Computed values

compound, space group, system, functional, remark, result
β-Si3N4, -, "aluminum–silicon complex (Al_Si–Si_N), minimum-energy configuration at every charge state", HSE06, the pair may not be bound; not checked against measurements, "defect level E(+2/0) − E_v, hydrostatic strain with ΔV/V₀ = -1.5% 1.946 eV; defect level E(+2/0) − E_v, hydrostatic strain with ΔV/V₀ = +1.5% 1.717 eV; (+2/0) charge transition level above the VBM at -2% biaxial strain in the (001) plane 2.173 eV; (+2/0) charge transition level above the VBM at +2% biaxial strain in the (001) plane 1.499 eV; defect level E(+2/0) − E_v in the most stable orientation, uniaxially stressed along [100] to -1% strain 1.958 eV; defect level E(+2/0) − E_v in the most stable orientation, uniaxially stressed along [100] to +1% strain 1.832 eV"
bixbyite In2O3, Ia-3, "nitrogen–silicon complex (N_O–Si_In), minimum-energy configuration at every charge state", HSE06, the supercell may bias an open shell's anisotropy; not checked against measurements, "defect level E(+4/+3) − E_v, hydrostatic strain with ΔV/V₀ = -1.5% 1.078 eV; defect level E(+4/+3) − E_v, hydrostatic strain with ΔV/V₀ = +1.5% 1.401 eV; defect level (+4/+3) above E_v with -2% biaxial strain in the (001) plane, in the energetically preferred orientation 1.052 eV; defect level (+4/+3) above E_v with +2% biaxial strain in the (001) plane, in the energetically preferred orientation 1.534 eV; defect level E(+4/+3) − E_v in the most stable orientation, uniaxially stressed along [110] to -1% strain 1.179 eV; defect level E(+4/+3) − E_v in the most stable orientation, uniaxially stressed along [110] to +1% strain 1.266 eV"
2H-AlN, -, "hafnium–hydrogen complex (Hf_Al–H_i), minimum-energy configuration at every charge state", HSE06, not checked against measurements, "defect level E(0/-1) − E_v, hydrostatic strain with ΔV/V₀ = -1.5% 5.472 eV; defect level E(0/-1) − E_v, hydrostatic strain with ΔV/V₀ = +1.5% 5.381 eV; (0/-1) charge transition level above the VBM at -2% biaxial strain in the (001) plane 5.572 eV; defect level E(0/-1) − E_v in the most stable orientation, uniaxially stressed along [100] to -1% strain 5.475 eV; defect level E(0/-1) − E_v in the most stable orientation, uniaxially stressed along [100] to +1% strain 5.397 eV"
c-Si, -, "carbon–zinc complex (C_Si–Zn_Si), minimum-energy configuration at every charge state", HSE06, -, "defect level E(-1/-2) − E_v, hydrostatic strain with ΔV/V₀ = -1.5% 0.661 eV; defect level E(-1/-2) − E_v, hydrostatic strain with ΔV/V₀ = +1.5% 0.675 eV; defect level (-1/-2) above E_v with -2% biaxial strain in the (001) plane, in the energetically preferred orientation 0.669 eV; defect level (-1/-2) above E_v with +2% biaxial strain in the (001) plane, in the energetically preferred orientation 0.591 eV; defect level E(-1/-2) − E_v in the most stable orientation, uniaxially stressed along [110] to -1% strain 0.656 eV; defect level E(-1/-2) − E_v in the most stable orientation, uniaxially stressed along [110] to +1% strain 0.649 eV"
baddeleyite (ZrO2), -, "carbon–titanium complex (C_O–Ti_Zr), minimum-energy configuration at every charge state", HSE06, its two charges lie on unlike sites or axes; not checked against measurements, "defect level E(+4/+2) − E_v, hydrostatic strain with ΔV/V₀ = -1.5% 2.400 eV; defect level E(+4/+2) − E_v, hydrostatic strain with ΔV/V₀ = +1.5% 2.611 eV; (+4/+2) charge transition level above the VBM at -2% biaxial strain in the (001) plane 2.406 eV; (+4/+2) charge transition level above the VBM at +2% biaxial strain in the (001) plane 2.651 eV; ε(+4/+2) − E_VBM under [100] uniaxial stress at -1% strain 2.528 eV; ε(+4/+2) − E_VBM under [100] uniaxial stress at +1% strain 2.472 eV"
sapphire (Al2O3), -, "germanium–hafnium complex (Ge_Al–Hf_Al), minimum-energy configuration at every charge state", HSE06, the supercell may bias an open shell's anisotropy; not checked against measurements, "defect level E(0/-1) − E_v, hydrostatic strain with ΔV/V₀ = -1.5% 6.882 eV; defect level E(0/-1) − E_v, hydrostatic strain with ΔV/V₀ = +1.5% 6.707 eV; (0/-1) charge transition level above the VBM at +2% biaxial strain in the (001) plane 6.174 eV; ε(0/-1) − E_VBM under [100] uniaxial stress at -1% strain 6.862 eV; ε(0/-1) − E_VBM under [100] uniaxial stress at +1% strain 6.680 eV"
3C-SiC, F-43m, "B on Si's site next to C on Si's site, in its lowest form at each charge", HSE06, not checked against measurements, "defect level E(+1/0) − E_v, hydrostatic strain with ΔV/V₀ = -1.5% 0.401 eV; defect level E(+1/0) − E_v, hydrostatic strain with ΔV/V₀ = +1.5% 0.436 eV; defect level (+1/0) above E_v with -2% biaxial strain in the (001) plane, in the energetically preferred orientation 0.455 eV; defect level (+1/0) above E_v with +2% biaxial strain in the (001) plane, in the energetically preferred orientation 0.309 eV; defect level E(+1/0) − E_v in the most stable orientation, uniaxially stressed along [110] to -1% strain 0.346 eV; defect level E(+1/0) − E_v in the most stable orientation, uniaxially stressed along [110] to +1% strain 0.402 eV"
c-BN, -, "beryllium–hydrogen complex (Be_B–H_i), minimum-energy configuration at every charge state", HSE06, the pair may not be bound; not checked against measurements, "defect level E(0/-2) − E_v, hydrostatic strain with ΔV/V₀ = -1.5% 5.078 eV; defect level E(0/-2) − E_v, hydrostatic strain with ΔV/V₀ = +1.5% 4.972 eV; defect level (0/-2) above E_v with -2% biaxial strain in the (001) plane, in the energetically preferred orientation 5.064 eV; defect level (0/-2) above E_v with +2% biaxial strain in the (001) plane, in the energetically preferred orientation 4.749 eV; defect level E(0/-2) − E_v in the most stable orientation, uniaxially stressed along [110] to -1% strain 5.007 eV; defect level E(0/-2) − E_v in the most stable orientation, uniaxially stressed along [110] to +1% strain 4.950 eV"
HfO2, Pca21, "La on Hf's site next to a vacancy of O, in its lowest form at each charge", HSE06, the supercell may bias an open shell's anisotropy; not checked against measurements, "defect level E(0/-1) − E_v, hydrostatic strain with ΔV/V₀ = -1.5% 4.636 eV; defect level E(0/-1) − E_v, hydrostatic strain with ΔV/V₀ = +1.5% 4.588 eV; (0/-1) charge transition level above the VBM at -2% biaxial strain in the (001) plane 4.663 eV; (0/-1) charge transition level above the VBM at +2% biaxial strain in the (001) plane 4.560 eV; ε(0/-1) − E_VBM under [100] uniaxial stress at -1% strain 4.590 eV; ε(0/-1) − E_VBM under [100] uniaxial stress at +1% strain 4.627 eV"
zinc-blende CdTe, F-43m, "vacancy of Cd next to interstitial H, in its lowest form at each charge", HSE06, not checked against measurements, "defect level E(+1/-1) − E_v, hydrostatic strain with ΔV/V₀ = -1.5% 0.246 eV; defect level E(+1/-1) − E_v, hydrostatic strain with ΔV/V₀ = +1.5% 0.354 eV; defect level (+1/-1) above E_v with -2% biaxial strain in the (001) plane, in the energetically preferred orientation 0.257 eV; defect level (+1/-1) above E_v with +2% biaxial strain in the (001) plane, in the energetically preferred orientation 0.288 eV; defect level E(+1/-1) − E_v in the most stable orientation, uniaxially stressed along [110] to -1% strain 0.267 eV; defect level E(+1/-1) − E_v in the most stable orientation, uniaxially stressed along [110] to +1% strain 0.297 eV"
wurtzite ZnO, -, "iridium replacing zinc, minimum-energy configuration at every charge state", HSE06, not checked against measurements, "defect level E(+2/+1) − E_v, hydrostatic strain with ΔV/V₀ = -1.5% 1.473 eV; defect level E(+2/+1) − E_v, hydrostatic strain with ΔV/V₀ = +1.5% 1.531 eV; (+2/+1) charge transition level above the VBM at -2% biaxial strain in the (001) plane 1.485 eV; (+2/+1) charge transition level above the VBM at +2% biaxial strain in the (001) plane 1.546 eV; defect level E(+2/+1) − E_v in the most stable orientation, uniaxially stressed along [100] to -1% strain 1.508 eV; defect level E(+2/+1) − E_v in the most stable orientation, uniaxially stressed along [100] to +1% strain 1.489 eV"
low quartz (SiO2), -, "hafnium–sulfur complex (Hf_Si–S_O), minimum-energy configuration at every charge state", HSE06, the supercell may bias an open shell's anisotropy; not checked against measurements, "defect level E(+1/0) − E_v, hydrostatic strain with ΔV/V₀ = -1.5% 2.084 eV; defect level E(+1/0) − E_v, hydrostatic strain with ΔV/V₀ = +1.5% 1.944 eV; (+1/0) charge transition level above the VBM at -2% biaxial strain in the (001) plane 2.179 eV; (+1/0) charge transition level above the VBM at +2% biaxial strain in the (001) plane 1.788 eV; defect level E(+1/0) − E_v in the most stable orientation, uniaxially stressed along [100] to -1% strain 2.080 eV; defect level E(+1/0) − E_v in the most stable orientation, uniaxially stressed along [100] to +1% strain 1.970 eV"
alpha-quartz GeO2, P3121, "Al on Ge's site next to Y on Ge's site, in its lowest form at each charge", HSE06, the pair may not be bound; the supercell may bias an open shell's anisotropy; not checked against measurements, "defect level E(-1/-2) − E_v, hydrostatic strain with ΔV/V₀ = -1.5% 3.282 eV; defect level E(-1/-2) − E_v, hydrostatic strain with ΔV/V₀ = +1.5% 3.311 eV; (-1/-2) charge transition level above the VBM at -2% biaxial strain in the (001) plane 3.246 eV; (-1/-2) charge transition level above the VBM at +2% biaxial strain in the (001) plane 3.309 eV; defect level E(-1/-2) − E_v in the most stable orientation, uniaxially stressed along [100] to -1% strain 3.295 eV; defect level E(-1/-2) − E_v in the most stable orientation, uniaxially stressed along [100] to +1% strain 3.308 eV"
cubic GaAs, -, "iridium replacing gallium, minimum-energy configuration at every charge state", HSE06, the spin is unsure, "defect level E(+1/0) − E_v, hydrostatic strain with ΔV/V₀ = -1.5% 0.497 eV; defect level E(+1/0) − E_v, hydrostatic strain with ΔV/V₀ = +1.5% 0.503 eV; defect level (+1/0) above E_v with -2% biaxial strain in the (001) plane, in the energetically preferred orientation 0.455 eV; defect level (+1/0) above E_v with +2% biaxial strain in the (001) plane, in the energetically preferred orientation 0.306 eV; defect level E(+1/0) − E_v in the most stable orientation, uniaxially stressed along [110] to -1% strain 0.425 eV; defect level E(+1/0) − E_v in the most stable orientation, uniaxially stressed along [110] to +1% strain 0.483 eV"
wurtzite BeO, P63mc, "Li on Be's site next to Li on Be's site, in its lowest form at each charge", HSE06, not checked against measurements, "defect level E(+1/0) − E_v, hydrostatic strain with ΔV/V₀ = -1.5% 0.241 eV; defect level E(+1/0) − E_v, hydrostatic strain with ΔV/V₀ = +1.5% 0.266 eV; (+1/0) charge transition level above the VBM at -2% biaxial strain in the (001) plane 0.236 eV; (+1/0) charge transition level above the VBM at +2% biaxial strain in the (001) plane 0.186 eV; defect level E(+1/0) − E_v in the most stable orientation, uniaxially stressed along [100] to -1% strain 0.242 eV; defect level E(+1/0) − E_v in the most stable orientation, uniaxially stressed along [100] to +1% strain 0.223 eV"
hexagonal La2O3, P-3m1, "Hf on La's site next to a vacancy of La, in its lowest form at each charge", HSE06, not checked against measurements, "defect level E(0/-2) − E_v, hydrostatic strain with ΔV/V₀ = -1.5% 1.657 eV; defect level E(0/-2) − E_v, hydrostatic strain with ΔV/V₀ = +1.5% 1.655 eV; (0/-2) charge transition level above the VBM at -2% biaxial strain in the (001) plane 1.508 eV; (0/-2) charge transition level above the VBM at +2% biaxial strain in the (001) plane 1.664 eV; defect level E(0/-2) − E_v in the most stable orientation, uniaxially stressed along [100] to -1% strain 1.608 eV; defect level E(0/-2) − E_v in the most stable orientation, uniaxially stressed along [100] to +1% strain 1.642 eV"